First-principles data

BaMnPbBi (Imm2, no. 44) by PBE → ΔE_f -0.23 eV/atom
Li2MgSn (P63/mmc) by r²SCAN → ΔE_f -0.36 eV/atom
PtCdPb (P-43m, no. 215) by PW91 → mean density of states in a window of roughly ±0.4 eV centred on E_F 0.460 states/eV per atom
KTiHf2O6 (Amm2, no. 38) by PBEsol → theoretical electronic band gap 0.00 eV
ordered In0.375Ga0.625Se, two-dimensional structure, -1% equibiaxial in-plane strain by HSE06@PBE → theoretical minimum direct band gap 2.921 eV
MgHg (R-3m) by r2SCAN+rVV10 → mean density of states in a window of roughly ±0.2 eV centred on E_F 0.360 states/eV per atom, ⟨v_F⟩ 11.87 10⁵ m/s
KLaCrO3 (C2), +0.8% biaxial strain in the (001) plane by CHGNet 0.3.0 (machine-learned potential) → cell volume per atom 15.7 Å^3/atom
SnPbGe2 (Cm) by PET-OMat-S (machine-learned potential) → min. optical phonon freq. at Γ (imag. as negative) 23.74 1/cm